First-principles data

a free-standing (111) film of 4 cation layers cut from polar orthorhombic (Pca21) Hf0.5Zr0.5O2, polar axis c, Hf and Zr in alternate planes, with 1 × (F⁻ added on the positive face and O replaced by F on the negative face) per 45 Å² cell by HSE06 on r2SCAN+rVV10 geometries (remark: this method missed its lab check; the k-mesh can miss a band edge) -> bulk-referenced ionization potential of the positively polarized surface 8.39 eV, ionisation energy I from bulk Ev at the surface with negative bound charge 7.94 eV
freestanding (001)-oriented monoclinic ZrO2 (P21/c) thin film with a thickness of 4 cation layers, bare surfaces by r2SCAN+rVV10 (remark: not checked against measurements; the k-mesh can miss a band edge) -> two-surface average ionization energy (IE) 7.34 eV, electron affinity averaged over both surfaces 3.37 eV, calculated energy band gap (counting any surface states) 3.97 eV
freestanding (111)-oriented monoclinic HfO2 (P21/c) thin film with a thickness of 5 cation layers, peroxide-type oxygen adsorption on both sides, 1 O per side per 49 Å² cell by one-shot HSE06 on r2SCAN+rVV10 orbitals and geometries (remark: this method missed its lab check; the k-mesh can miss a band edge) -> ionization energy (IE) from the bulk VBM to the mean vacuum level of the two faces 8.32 eV